According to r²SCAN+rVV10, body-centered tetragonal In(101) with an orthorhombic YGe₃(010) overlayer has a work of separation (WoS) of 1.65 J/m^2, a shortest film–substrate distance of 3.11 Å and a work function difference (YGe₃ minus In) of -1.30 eV.
According to r²SCAN+rVV10, P63/mmc MnBi(10-10) on I-42m Cu2CdGeTe4(110) (remark: this method failed a lab check: work of separation) has a work of separation (WoS) of 0.76 J/m^2.
At the r²SCAN+rVV10 level, tetragonal LaCuOS(001) with a cubic CoCr₂O₄(100) overlayer shows a work of separation (WoS) of 1.94 J/m^2, a shortest film–substrate distance of 1.84 Å and an interfacial dipole shift of 1.42 eV.
At the r²SCAN+rVV10 level, Re(0001) on NiSi2(110) (fluorite structure) (remark: this method failed its lab check) shows an interfacial cleavage energy of 4.11 J/m^2, a work of adhesion (lesser of the work of separation and twice the metal surface energy) of 4.11 J/m^2 and an angle of contact of 74 degrees.
According to r²SCAN+rVV10, Bi(0001) on MoO2(−101) (tugarinovite structure) has an interfacial cleavage energy of 0.41 J/m^2, a work of adhesion (lesser of the work of separation and twice the metal surface energy) of 0.41 J/m^2, an angle of contact of 72 degrees and an equilibrium interfacial distance d0 of 2.43 Å.
According to r²SCAN+rVV10, cubic InSb(110) with a tetragonal AgInS₂(110) overlayer has a work of separation (WoS) of 0.57 J/m^2, a shortest film–substrate distance of 2.54 Å and an interfacial dipole shift of 0.54 eV.
According to r²SCAN+rVV10, I4/mcm W2B(211) on C2/m GaTe(20-1) (remark: this method failed a lab check: work of separation) has a work of separation (WoS) of 1.17 J/m^2.
At the r²SCAN+rVV10 level, Pmn21 Ag3PS4(010) on R-3m Bi2Te3(0001) shows a work of separation (WoS) of 0.28 J/m^2, a shortest film–substrate distance of 3.14 Å and an interfacial dipole shift of 0.34 eV.
At the r²SCAN+rVV10 level, Fd-3m Si(110) on F-43m ScNiBi(110) shows a work of separation (WoS) of 2.19 J/m^2, a shortest film–substrate distance of 2.25 Å and an interfacial dipole shift of 0.98 eV.
At the r²SCAN+rVV10 level, tetragonal Ba₂TiSi₂O₈(110) with an orthorhombic YCuS₂(100) overlayer shows a work of separation (WoS) of 0.99 J/m^2, a shortest film–substrate distance of 2.16 Å and an interfacial dipole shift of 1.56 eV.
According to r²SCAN+rVV10, tetragonal CuInSe₂(101) with a tetragonal CdGeAs₂(101) overlayer, coincidence cell 2 has an interfacial separation energy per unit area of 0.74 J/m^2, a shortest cross-interface distance d_min of 2.57 Å and a potential step due to the interface dipole of -0.13 eV.
According to r²SCAN+rVV10, trigonal HfS₂(0001) with an orthorhombic MgTi₂O₅(001) overlayer has a work of separation (WoS) of 0.30 J/m^2, a shortest film–substrate distance of 2.91 Å and an interfacial dipole shift of -0.09 eV.
At the r²SCAN+rVV10 level, trigonal BaMg₂P₂(0001) with a cubic TaC(100) overlayer (remark: this method failed a lab check: work of separation) shows a work of separation (WoS) of 0.95 J/m^2.
At the r²SCAN+rVV10 level, P63/mmc GaSe(0001) on P31c Si3N4(10-10) shows a work of separation (WoS) of 0.49 J/m^2, a shortest film–substrate distance of 2.56 Å and an interfacial dipole shift of -1.05 eV.
At the r²SCAN+rVV10 level, orthorhombic LaYO₃(100) with a tetragonal CuInSe₂(110) overlayer shows a work of separation (WoS) of 1.13 J/m^2, a shortest film–substrate distance of 1.97 Å and an interfacial dipole shift of 1.14 eV.
At the r²SCAN+rVV10 level, C2/c Cu6Sn5(100) on Pa-3 MgTe2(110) (remark: this method failed a lab check: work of separation) shows a work of separation (WoS) of 1.02 J/m^2.
At the r²SCAN+rVV10 level, Ag(001) on top of wurtzite-type ZnO(101̄0) (remark: this method failed a lab check: a work of adhesion's change between two substrates) shows an interfacial cleavage energy of 1.23 J/m^2, a work of adhesion (lesser of the work of separation and twice the metal surface energy) of 1.23 J/m^2 and an angle of contact of 93 degrees.
At the r²SCAN+rVV10 level, P-3m1 TiTe2(0001) on Fm-3m LaN(100) (remark: this method failed a lab check: work of separation) shows a work of separation (WoS) of 0.68 J/m^2.
According to r²SCAN+rVV10, cubic La₂O₃(110) with a trigonal Ta₂C(011̄1) overlayer (remark: this method failed a lab check: work of separation) has a work of separation (WoS) of 1.59 J/m^2.
At the r²SCAN+rVV10 level, Ni(111) on WC-ended W2C(110) (ζ-Fe2N structure) (remark: this method failed its lab check) shows an interfacial cleavage energy of 4.26 J/m^2, a work of adhesion (lesser of the work of separation and twice the metal surface energy) of 4.26 J/m^2 and an angle of contact of 44 degrees.
According to r²SCAN+rVV10, tetragonal AlGaAs₂(112) [zincblende (110)] with a tetragonal InGaP₂(112) [zincblende (110)] overlayer, coincidence cell 2 has an interfacial separation energy per unit area of 1.87 J/m^2, a shortest cross-interface distance d_min of 2.36 Å and a potential step due to the interface dipole of -0.03 eV.
According to r²SCAN+rVV10, I-4 Ni3P(110) on R-3m Bi2Te2Se(0001) (remark: this method failed a lab check: work of separation) has a work of separation (WoS) of 0.83 J/m^2.
According to r²SCAN+rVV10, monoclinic Nb₂O₅(001) with an anti-ThCr2Si2-type La₂BiO₂(101) overlayer (remark: this method failed a lab check: work of separation) has a work of separation (WoS) of 1.22 J/m^2.
At the r²SCAN+rVV10 level, fcc Cu(111) with an orthorhombic RuB₂(100) overlayer shows a work of separation (WoS) of 3.43 J/m^2, a shortest film–substrate distance of 2.06 Å and a work function difference (RuB₂ minus Cu) of 0.25 eV.
At the r²SCAN+rVV10 level, Ni(001) on top of delafossite-type PtCoO₂(011̄2) shows an interfacial cleavage energy of 3.15 J/m^2, a work of adhesion (lesser of the work of separation and twice the metal surface energy) of 3.15 J/m^2, an angle of contact of 85 degrees and an equilibrium interfacial distance d0 of 1.60 Å.
According to r²SCAN+rVV10, F-43m AlAs(110) on P-3m1 Mg3Sb2(0001) has a work of separation (WoS) of 0.90 J/m^2, a shortest film–substrate distance of 2.54 Å and an interfacial dipole shift of 1.57 eV.
At the r²SCAN+rVV10 level, Be(0001) on top of CrB-type YSi(010) shows an interfacial cleavage energy of 2.30 J/m^2, a work of adhesion (lesser of the work of separation and twice the metal surface energy) of 2.30 J/m^2, an angle of contact of 81 degrees and an equilibrium interfacial distance d0 of 2.48 Å.
According to r²SCAN+rVV10, monoclinic Ni₃Sn₄(201̄) with an anti-ThCr2Si2-type Gd₂BiO₂(101) overlayer has a work of separation (WoS) of 1.81 J/m^2, a shortest film–substrate distance of 2.15 Å and a work function difference (Gd₂BiO₂ minus Ni₃Sn₄) of -0.49 eV.
According to r²SCAN+rVV10, cubic BP(110) with an orthorhombic BaTiO₃(010) overlayer has a work of separation (WoS) of 1.57 J/m^2, a shortest film–substrate distance of 1.45 Å and an interfacial dipole shift of -1.79 eV.
At the r²SCAN+rVV10 level, CsCl-type SmRh(100) with an α-MoB(001) overlayer shows a work of separation (WoS) of 3.98 J/m^2, a shortest film–substrate distance of 2.03 Å and a work function difference (MoB minus SmRh) of 0.55 eV.
According to r²SCAN+rVV10, Sn(100) on top of Sn-terminated 211 MAX-type Zr₂SnC(0001) has an interfacial cleavage energy of 1.47 J/m^2, a work of adhesion (lesser of the work of separation and twice the metal surface energy) of 1.19 J/m^2, an angle of contact of 0 degrees and an equilibrium interfacial distance d0 of 2.96 Å.
At the r²SCAN+rVV10 level, Pt₃Sn(111) on top of B-type pentoxide-type Nb₂O₅(100) (remark: this method failed a lab check: a work of adhesion's change between two substrates) shows an interfacial cleavage energy of 0.99 J/m^2, a work of adhesion (lesser of the work of separation and twice the metal surface energy) of 0.99 J/m^2 and an angle of contact of 115 degrees.